tetragonal lanthanum vanadate / DFT (PBEsol) / calculated smallest valence-to-conduction band gap at the same k-point: 3.036 eV
Cd₄SSe₂Te (P4̄m2) / DFT (r2SCAN) / calculated smallest valence-to-conduction band gap at the same k-point: 0.933 eV
B₄P₃N (Imm2), (010) biaxial strain, ε∥ = +3%, ε⊥ = 0 / DD-RSH-CAM / calculated smallest valence-to-conduction band gap at the same k-point: 1.256 eV
BeAu₂Br₄ (I4̄2m) / hybrid DFT (HSE06) / calculated smallest valence-to-conduction band gap at the same k-point: 2.287 eV / hole effective mass (harmonic mean over directions): 0.781 m_0
stannite copper cadmium germanium selenide (I4̄2m) / GW (G0W0@r2SCAN) / calculated smallest valence-to-conduction band gap at the same k-point: 0.315 eV [observed: band gap = 1.2 eV (α, stannite type)]
Li₅HF₄ (R3̄m), +2% (0001) biaxial strain / DFT (r2SCAN) / calculated smallest valence-to-conduction band gap at the same k-point: 6.408 eV
GaAl₄N₂P₃ (I4̄m2), +1.6% (001) biaxial strain / TPSS (remark: doubtful: the gap is so narrow that the bands may be crossed or inverted) / calculated smallest valence-to-conduction band gap at the same k-point: 0.121 eV
Al3BP4 (P-4m2), on the lattice of Ga3BP4 / revTPSS / calculated smallest valence-to-conduction band gap at the same k-point: 0.904 eV
MgZnHg₄Se₄Te₂ (Cm), 4 GPa / hybrid DFT (HSE06) / calculated smallest valence-to-conduction band gap at the same k-point: 0.921 eV
MgB2GeO6 (R-3) / hybrid DFT (HSE06) / calculated smallest valence-to-conduction band gap at the same k-point: 6.741 eV
MgAl₂GeO₆ (R3), constrained to the MgAl₂SnO₆ lattice / hybrid DFT (HSE06) / calculated smallest valence-to-conduction band gap at the same k-point: 5.628 eV
AlBN₂ (P3m1), +1% (0001) biaxial strain / EV93 / calculated smallest valence-to-conduction band gap at the same k-point: 5.062 eV
CoAs2 (P21/c), +1% uniaxial strain along [010] / hybrid DFT (HSE06) / calculated smallest valence-to-conduction band gap at the same k-point: 0.381 eV [observed: unstrained CoAs2 (P21/c): band gap = 0.35 eV (thermal gap, approximate)]
In₂GaAlP₄ (Cm), -3.6% (100) biaxial strain / M06 / calculated smallest valence-to-conduction band gap at the same k-point: 2.282 eV
B₃PAsSb (P3m1), -0.75% (0001) biaxial strain / DFT (PBEsol) / calculated smallest valence-to-conduction band gap at the same k-point: 1.610 eV
Ga₄P₃As (P3m1), -1% (112̄0) biaxial strain / hybrid DFT (HSE06) / calculated smallest valence-to-conduction band gap at the same k-point: 1.735 eV